Calculated properties

| Crystal | Case | Method | Remark | Result |
|---|---|---|---|---|
| tetragonal (P42/nmc) Hf0.5Zr0.5O2 with Al on 12.5% of the cation sites and F on 6.25% of the anion sites | stress-free, one quasi-random Hf14Zr14Al4O60F4 cell | r²SCAN+rVV10 | the tetragonal cell is distorted, and is tetragonal only on average | volume per cation site 33.05 Å³ |
| polar orthorhombic (Pca21) Hf0.5Zr0.5O2 with Gd on 12.5% of the cation sites and Ta on 12.5% of the cation sites | stress-free, one quasi-random Hf12Zr12Gd4Ta4O64 cell | r²SCAN+rVV10 | - | volume per cation site 34.04 Å³; mean polar displacement of the anions from their fluorite sites 0.286 Å |